DFT results

Crystal & Symmetry & Method & Volume [Å³/atom] \\
\hline
monoclinic La$_8$Y$_2$Mg & C2/m & DFT-r2SCAN & 36.1 \\
orthorhombic Sr$_{11}$Au$_4$In$_9$ & Cmmm & DFT-r2SCAN & 30.6 \\
monoclinic C$_{13}$H$_{12}$O$_5$ & P2$_1$ & r2SCAN+rVV10 & 9.1 \\
tetragonal LaTiPt$_2$Cu & I$\bar{4}$m2 & DFT-r2SCAN & 19.3 \\
AsBrZn$_{2}$ & I$\bar{4}$2d, no. 122 & r2SCAN+rVV10 & 24.4 \\
Y6Ge2Se3S & C2/m & DFT-r2SCAN & 24.2 \\
rhombohedral CeRuH$_6$ & R$\bar{3}$m & DFT-r2SCAN & 8.2 \\
RbHg2InI4 & P1 & r2SCAN+rVV10 & 41.9 \\